DFT results

DD-PBE0 on HSE06 geometries run on alpha-quartz SiO2, Cu substitutional on Si, Q = +1, S = 2, ~C2 (remark: a lower, rearranged state exists) finished: N↑ − N↓ summed over all Cu atoms = 0.98 electrons, N↑ − N↓ summed over all O atoms = 3.04 electrons, N↑ − N↓ summed over all Si atoms = -0.02 electrons
HSE06 run on wurtzite ZnO (P6_3mc), Cu–vacancy defect pair (Cu_Zn–V_Zn), net charge -1, S = 1 spin state, roughly Cs-symmetric finished: N↑ − N↓ summed over all Cu atoms = 0.98 electrons, N↑ − N↓ summed over all O atoms = 0.99 electrons, N↑ − N↓ summed over all Zn atoms = 0.03 electrons
HSE06 run on HfZrO4 (Pc), Cu on Hf's site, polar orthorhombic phase, Hf and Zr in alternate (001) planes, charge -2, spin 1/2, about C1 symmetry finished: N↑ − N↓ summed over all Cu atoms = 0.78 electrons, N↑ − N↓ summed over all Hf atoms = 0.00 electrons, N↑ − N↓ summed over all O atoms = 0.21 electrons, N↑ − N↓ summed over all Zr atoms = 0.00 electrons
PBEsol on HSE06 geometries run on diamond cubic Si, substitutional Cu dopant, spin-1/2 center with charge 0, near-Cs symmetry (remark: not the lowest state that a search found; not HSE06's ground state; a mean over unlike nuclei or directions; may be spin-contaminated; sensitive to the k-mesh) finished: N↑ − N↓ summed over all Cu atoms = 0.14 electrons, N↑ − N↓ summed over all Si atoms = 0.86 electrons